Ir4CuAlGa2 (Amm2) by HISS -> DOS within ~0.4 eV of E_F 0.196 states/eV per atom
MAX-phase Zr2InN, W(Zr) center, with 6.25% tungsten by r2SCAN+D3(BJ) -> DOS within ~0.4 eV of E_F 0.396 states/eV per atom
MoRuGe4 (P21/m) by r2SCAN -> DOS within ~0.4 eV of E_F 0.380 states/eV per atom
Pt4Sn (C2/c), V(Pt)⁰ center (11-fold site), supercell of 30 atoms by vdW-DF3-opt1 -> DOS within ~0.4 eV of E_F 0.615 states/eV per atom
Ni2PtAuBi6 (Pm) by SG4 -> DOS within ~0.4 eV of E_F 0.462 states/eV per atom, E_mix (ref. NiAuBi3 and NiPtBi3, both P21/m) -2.778 meV atom⁻¹
B6C (R-3m) by r2SCAN (remark: doubtful: the average over energy may be far from the value at the Fermi level itself, and can even change the other way) -> DOS within ~0.4 eV of E_F 0.137 states/eV per atom
Ti7Al (Fm-3m), Ga(Al) center, 1 out of 4 by optPBE-vdW -> DOS within ~0.4 eV of E_F 1.523 states/eV per atom
Ca8Pd6CuAg (Fmm2) by LDA -> DOS within ~0.4 eV of E_F 0.368 states/eV per atom
SrCaZn2Si2 (P-3m1), V(Si)⁰ center, supercell of 24 atoms by HSE06 -> DOS within ~0.4 eV of E_F 0.307 states/eV per atom
PtPd4Se8 (R-3m), Mo(Pd) center (site 1 of 2), with 6.25% molybdenum by HSE12s -> DOS within ~0.4 eV of E_F 0.246 states/eV per atom
Ta3Mo5 (I4mm) by r2SCAN+SOC -> DOS within ~0.4 eV of E_F 0.508 states/eV per atom
ZrCoNiZn (F-43m) by HSE06 -> DOS within ~0.4 eV of E_F 0.564 states/eV per atom
Ta4NbC4 (I4/m), S(C) center, 1 out of 16 by PBEsol -> DOS within ~0.4 eV of E_F 0.355 states/eV per atom
SrCaGa4 (F-43m), Na(Sr) center, with 25% sodium by HISS -> DOS within ~0.4 eV of E_F 0.378 states/eV per atom
Zr2Ge (P31m), neutral Ge vacancy (site 1 of 2), 27-atom cell by AM05 -> DOS within ~0.4 eV of E_F 0.891 states/eV per atom
In3Se2 (Fdd2), Se(i)⁰ center, supercell of 30 atoms by rev-vdW-DF2 -> DOS within ~0.4 eV of E_F 0.269 states/eV per atom